DFT results

Formula & Symmetry & Case & Method & Remark & Result \\
\hline
ZrN(100) + 7.2 S/nm² (adsorbed on the bare surface) & - & reaction 1/2 S2(g) → S(surface), 0.84 nm² surface cell & RPBE//r2SCAN+rVV10 & not checked against measurements; a rebuilt layer, which a real surface needn't reach; the slab may be too thin & mean reaction energy (from zero up to this coverage) -1.92 eV; mean reaction energy (from 4.8 per nm² up to this coverage) -2.11 eV \\
Ga2O3 in the amorphous phase & - & Ga atom (bonded to 4 O; 2.46 Å from the defect) at an O vacancy holding two H (charge +2; as one H on metal and a hydroxyl; the missing O was bonded to 3 Ga; nearest metals Ga at 1.9 Å, Ga at 2.3 Å, Ga at 2.5 Å, Ga at 2.7 Å and Ga at 2.9 Å) & r²SCAN & not checked against measurements; a learned potential made the glass; without the cell's charged background, about 0.2 eV higher per unit of positive charge; with the core hole its sign may differ & initial-state Ga 1s binding-energy shift (relative to its element's mean in the defect-free film) 0.63 eV; initial-state Ga 1s binding-energy shift (relative to the same atom without the defect) 0.42 eV \\
homogeneous gas reaction in which RuHF4 and AlH3 swap ligands to yield RuH2F3 and AlH2F & - & - & PW6B95-D3(BJ)//ωB97X-D3(BJ) (ωB97X-V for some structures) & not checked against measurements; the saddle lies below the separated products; part of the path wasn't followed, so the barrier may be higher & transition-state enthalpy at 298 K (relative to the separated reactants, quartet path) -141.5 kJ/mol \\
amorphous In-Ga-O with In:Ga = 1:1 & - & O atom (bonded to 1 In and 2 Ga; 3.26 Å from the defect) at an O vacancy (charge 0; the missing O was bonded to 3 In and 1 Ga; nearest metals In at 1.7 Å, In at 2.0 Å, In at 2.4 Å, Ga at 2.4 Å and Ga at 3.4 Å) & HSE06 on r2SCAN geometries & such values missed their lab check; a learned potential made the glass & quadrupole coupling C_Q of ¹⁷O 3.77 MHz \\
amorphous In-Zn oxide (In:Zn = 2:1) & - & O atom (bonded to 3 In and 1 Zn; 2.88 Å from the defect) at an O vacancy (charge 0; the missing O was bonded to 3 In; nearest metals In at 1.6 Å, In at 2.0 Å, In at 2.4 Å, Zn at 3.1 Å and In at 3.5 Å) & LAK on r2SCAN geometries & such values missed their lab check; a learned potential made the glass & quadrupole coupling C_Q of ¹⁷O -2.26 MHz \\
ordered Hf0.5Zr0.5O2 & Pc & pair made of Ti on the Hf site and Sc on the Hf site, polar orthorhombic phase, Hf and Zr in alternate (001) planes, charge 0, spin 1/2, about C1 symmetry, nucleus: Zr with 7 O at 2.02 to 2.29 Å, 2.28 Å from the atom with the most spin & HSE06 & hardly checked against measurements for such a metal; a lower, rearranged state exists; the isotropic part lacks core polarization & axial ⁹¹Zr hyperfine coupling b (A∥ = a + 2b) -0.33 MHz \\
a-In–Ga–Zn–O with cation ratio In:Ga:Zn = 3:2:1 & - & O atom (neighbours In at 2.10 Å (which has 5 O), In at 2.11 Å (6 O), In at 2.11 Å (5 O); 3.02 Å from the defect) at an O vacancy holding one H (charge -1; as H on metal; the missing O was bonded to 2 In and 1 Ga; nearest metals In at 1.9 Å, In at 2.1 Å, Ga at 2.4 Å, Ga at 3.3 Å and Ga at 3.4 Å) & LAK on r2SCAN geometries & such values missed their lab check; a learned potential made the glass; it may ionize in a larger cell; metals trap two of the electrons, and in HSE06 such forms are almost never as stable as charge +1 & quadrupole coupling C_Q of ¹⁷O 5.41 MHz; field-gradient asymmetry η 0.10 \\
reaction SiH2I2* → SiHI2* + H* on Si-terminated IrSi(011) (axes b < a < c) precovered with 2.5 CH2CHCH2 per nm² & - & surface cell area 1.57 nm² & harmonic transition-state theory on RPBE//rev-vdW-DF2 & it may split as it lands; the reactant is unbound in this method, so this means little & log10 of the forward rate constant in s⁻¹ (200 °C) 3.5; log10 of the forward rate constant in s⁻¹ (300 °C) 5.0; log10 of the forward rate constant in s⁻¹ (400 °C) 6.0 \\
clean GaN(10-10) & - & reaction Mg(C5H5)2(g) → MgC5H5* + C5H5* (dissociative adsorption; MgC5H5 goes to the N atom and C5H5 to the Ga atom) at two top atoms that face each other across a trough (bare Ga and bare N), 1.32 nm² cell & rev-vdW-DF2//r2SCAN+rVV10 & r2SCAN+rVV10 missed its lab check on barriers; a higher saddle may lie on the way; a lower path may exist; crowded by its periodic images; the saddle covers only a later part of the step; the saddle covers only part of the step & reverse barrier 0.16 eV \\
alpha-Al2O3(1-102) bearing 4.1 terminal OH/nm² and 4.1 bridging OH/nm² & - & etch step *Al + *OH + HF(g) + H2O(g) → *Al-F + H2O(g) + H2O(g) (HF turning OH into H2O, with H2O as the proton's relay), 1.22 nm² surface cell & HSE06-D3(BJ)//r2SCAN+rVV10 & not checked against measurements; a higher saddle may lie on the way; the barrier may be largely the molecule's release from another site; the saddle covers only a later part of the step & activation barrier (from the adsorbed state) 0.93 eV; transition-state energy (relative to the separated reactants) -1.72 eV; overall barrier (largest rise from any state to a later one, desorption included) 3.61 eV \\
otherwise H-covered Si(001)-2×1 with rebonded SB steps & - & reaction Ge2H6(g) → Ge2H5* + H* (dissociative adsorption) at the two atoms of the upper terrace's last dimer (bare Si and bare Si), 4.73 nm² cell & HSE06-D3(BJ)//r2SCAN+rVV10 with a ωB97M-V cluster correction & not checked against measurements & adsorption energy before reaction (negative if bound) -0.49 eV; reaction energy (from the separated reactants to the product) -2.74 eV \\
TaN & P-62m & W migration by the interstitial mechanism & HSE06 on r2SCAN geometries & not checked against measurements; a hybrid on so coarse a k-mesh is unreliable in a metal & migration barrier (within the (001) plane) 2.39 eV \\
Al on Si's site near the interface of SiO2 on the polar faces of 4H-SiC & - & 5.9 Å into the 4H-SiC from interface 1, the Si face, (0001), of 4H-SiC against SiO2 & r²SCAN & one site in one model; the same calculation in HSE06 missed its lab check & transition level above valence band of 4H-SiC (0/-1) 0.28 eV \\
Mg atom inserted into amorphous Ru72B28 & - & starting positions at the largest voids, after relaxation, mean over sites & r²SCAN & a learned potential made the glass & Bader charge of Mg (at rest) 1.61 e; Bader volume of Mg (at rest) 5.0 Å³; magnetic moment of Mg (at rest) 0 μB; distance from Mg to its nearest atom (at rest) 2.39 Å \\
activated complex through which HF oxidatively adds to Ru(C6H6) in the gas phase to yield RuH(C6H6)F & - & along the triplet reaction coordinate & ωB97X-D3(BJ) & - & magnitude of the imaginary frequency 1053 cm-1; total Hirshfeld charge on the first reactant's atoms 0.24 e; net spin population on the first reactant's atoms 1.83 \\
ordered In0.5Al0.5P & P-4m2 & Ag on the Al site, chemical potentials referenced to the elemental phases & r2SCAN with HSE06 band edges + a polaron self-interaction correction & not checked against measurements & formation energy with Fermi level in mid gap 2.92 eV; most stable charge with Fermi level in mid gap -1 e \\
bare AlN(10-10) & - & surface N atom (bonded to 3 Al, and to C of the adsorbate; level with the adsorbate-free surface's top heavy atom) beside intact adsorbed Ru(EtCp)2, coverage 0.59 per nm² & r2SCAN ΔSCF on r2SCAN+rVV10 geometries & its lab check passed, but had no case like this; partly dissociated, with a bond stretched by over 18% & core-level N 1s binding energy (from the vacuum level of the adsorbate-free surface, calibrated to one measured line) 401.89 eV; core-level N 1s binding-energy shift (relative to the substrate's own line) 0.78 eV; initial-state part of the N 1s shift (relative to the substrate's own line) 0.51 eV; final-state (screening) part of the N 1s shift (relative to the substrate's own line) 0.27 eV \\
near-interface V_As at the cation-terminated In0.5Ga0.5As(001)/Al2O3 interface & - & depth 2.0 Å into In0.5Ga0.5As from interface 1 (top cation-terminated In0.5Ga0.5As(001)/Al2O3 interface), bonded to 2 Ga and 2 In & HSE06 & one site in one model & net spin moment (charge state 0) 1 μB; shortest distance across the vacancy, Ga-In (charge state 0) 2.83 Å; largest Hirshfeld spin of one atom, on In (charge state 0) 0.31 μB \\
amorphous In-Zn oxide (In:Zn = 1:5) & - & O atom (bonded to 1 In and 2 Zn; to 1 In and 3 Zn without the defect; 1.50 Å from the defect) at an O vacancy holding two H (charge +2; as one H on metal and a hydroxyl; the missing O was bonded to 4 Zn; nearest metals Zn at 1.7 Å, Zn at 2.0 Å, Zn at 2.2 Å, Zn at 2.6 Å and In at 3.1 Å) & r²SCAN & such values missed their lab check; a learned potential made the glass; includes a lasting rearrangement of the glass & quadrupole coupling C_Q of ¹⁷O 2.24 MHz; field-gradient asymmetry η 0.49 \\
surface reaction MoOF4_ads → MoF4_ads + O_ads on Mo(110) with 7.1 × 10¹⁴ cm⁻² of preadsorbed CH3 & - & surface cell area 1.12 nm² & rev-vdW-DF2 & this method missed its lab check on clean surfaces' barriers; the layer rearranges into a higher form than its reference, and a lower one may exist & activation barrier from the adsorbed reactant 0.34 eV; energy of the transition state less that on the clean surface, both relative to the gas 1.99 eV \\
monoclinic zirconium(IV) oxide & - & pair made of Si on the Zr site and Ge on the Zr site, charge +1, C1 symmetry, local vibrational mode: the 2nd highest of 3, mainly a stretch of O-Si & HSE06 at r2SCAN's lattice & its lab check passed, but had no case like this & harmonic wavenumber 899 cm-1 \\
gas-phase DEA channel PCl2(NiPr2) + e⁻ → PCl2 + NiPr2⁻ & - & - & B2GP-PLYP-D3(BJ)//ωB97X-D3(BJ) & not checked against measurements & thermochemical threshold energy at 0 K 2.36 eV \\
wurtzite Al0.75Sc0.25N with silicon substituted on 6.25% of cation sites and a compensating cation-vacancy concentration of 2.08% of cation sites & - & (0001) thin film, in-plane biaxial strain -2%, one Al32Sc12Si3N48 quasirandom supercell, homogeneous ferroelectric switching along the path through the planar h-BN-like configuration & r²SCAN & not checked against measurements & switching barrier 425.0 meV per formula unit; energy of the reversed state relative to the start, with the dopants left in place -1.5 meV per formula unit; spontaneous polarization (half the charge switched along c) 127.5 μC/cm² \\
monoclinic HfO2(001) film on an amorphous SiO2 substrate & - & O vacancy with added N (charge +3; 0.6 Å into the amorphous SiO2 from the interface; nearest its centre are N at 0.0 Å, O at 1.2 Å and Si at 1.9 Å) in a stack & PBEsol on HSE06 geometries & atoms' shifts narrowly missed their lab check; one small model of the interface; includes a wider rearrangement of the stack; atoms move off their sites; the atoms were relaxed in a higher electronic state & initial-state O 1s binding-energy shift caused by the defect (one atom 2.8 Å from the defect's centre) 1.16 eV; initial-state O 1s binding-energy shift caused by the defect (one atom 3.0 Å from the defect's centre, the lower in value of 2 sorts there) 1.05 eV; initial-state O 1s binding-energy shift caused by the defect (one atom 3.0 Å from the defect's centre, the higher in value of 2 sorts there) 1.21 eV; initial-state O 1s binding-energy shift caused by the defect (one atom 3.1 Å from the defect's centre) 1.17 eV; initial-state O 1s binding-energy shift caused by the defect (one atom 3.2 Å from the defect's centre, the lower in value of 2 sorts there) 1.06 eV; initial-state O 1s binding-energy shift caused by the defect (one atom 3.2 Å from the defect's centre, the higher in value of 2 sorts there) 1.50 eV \\
(101) surface of α-cristobalite SiO2 with 4.9 Q³ silanols per nm² & - & reaction O-GeCl3* + H2O → O-GeCl2(OH)* + HCl (co-reactant's ligand exchange; following O-H* + GeCl4 → O-GeCl3* + HCl; the grafted Ge is bonded to one O of the surface), 1.63 nm² supercell & r2SCAN+rVV10 & so low a frequency is only rough & lower bound on the transition state's imaginary frequency 172 cm-1 \\
amorphous In-Zn-O with In:Zn = 5:1 & - & O atom (bonded to 3 In and 1 Zn; 3.63 Å from the defect) at an O vacancy (charge +2; the missing O was bonded to 3 In and 1 Zn; nearest metals In at 2.2 Å, In at 2.3 Å, Zn at 2.7 Å, In at 2.7 Å and In at 3.4 Å) & LAK on r2SCAN geometries & such values missed their lab check; a learned potential made the glass; the sign means little, as η is near 1 & quadrupole coupling C_Q of ¹⁷O 0.89 MHz \\
clean monoclinic HfO2(-111) surface & - & O atom (bonded to H and C, and to Hf of the surface; donating an H bond to O) of intact adsorbed CF3COOH, θ = 0.76 nm⁻² & HSE06 ΔSCF on r2SCAN+rVV10 geometries & its lab check passed, but had no case like this; at best metastable, as a reacted form is lower; a bond of the surface opens & core-level O 1s binding energy (from the vacuum level of the adsorbate-free surface, calibrated to one measured line) 538.10 eV; core-level O 1s binding-energy shift (relative to the substrate's own line) 2.62 eV \\
free-standing (-111) slab of monoclinic (P21/c) Hf0.5Zr0.5O2 with 6 cation layers & - & Hf and Zr in alternate planes, with 2 H2O taken up on each face, doped with 1 Sr for Hf and 1 O vacancy per 44 Å² cell, dopants in the second cation layer at the face with the higher vacuum level before doping & r2SCAN on r2SCAN+rVV10 geometries & not checked against measurements; sensitive to the arrangement of H & change on doping in the vacuum-level step (face with the higher vacuum level before doping minus face with the lower vacuum level before doping) -0.64 eV \\
NH2N* → NHN* + H* on Pt(111) & - & - & RPBE//rev-vdW-DF2 & not checked against measurements & reaction energy (each species adsorbed separately) 0.03 eV \\
C diffusion along the coincidence interface of Ru(0001) with Ta-terminated WC-type TaN(0001) & - & coincidence-site match of 16:13 surface cells, θ = 13.9°, TaN strain 2.2%, 2.2% & RPBE & the same calculation in r2SCAN missed its lab check; an idealized interface; metastable, as the host can rebuild around the defect & energy of the substitutional C above the most stable state of C there 2.63 eV \\
Al2O3 on (0001)-oriented Al0.25Ga0.75N & - & Al atom (bonded to 4 O at 1.77 to 1.88 Å; 2.0 Å from the defect's centre; 2.8 Å into the amorphous Al2O3 from the interface at the Ga face (0001) of Al0.25Ga0.75N) at an O vacancy (charge +1; spin moment 1 μB; 3.0 Å into the amorphous Al2O3 from the interface at the Ga face (0001) of Al0.25Ga0.75N) in a stack & r2SCAN ΔSCF on HSE06 geometries & atoms' shifts narrowly missed their lab check; one small model of the interface; the glass has partly ordered; the mean of any spin-split line; the frozen core made Al's shifts 12% off in test molecules; includes this model's interface dipole & core-level Al 2p binding-energy shift (relative to the mean line inside the Al0.25Ga0.75N without the defect) 0.74 eV \\
O/Cu(111) at a coverage of 9.1 atoms/nm² & - & recoil ejection of O from the surface, single trajectory, O bonded to 4 Cu atoms of the slab and 1.45 Å lower than the highest atom, given 7.426 eV of kinetic energy along the outward normal, 0.66 nm² supercell, T = 0 K & r2SCAN molecular dynamics & - & force pulling the O back (at 57.93 fs) 0.56 eV/Å; force pulling the O back (at 70.76 fs) 0.33 eV/Å; force pulling the O back (at 86.72 fs) 0.07 eV/Å \\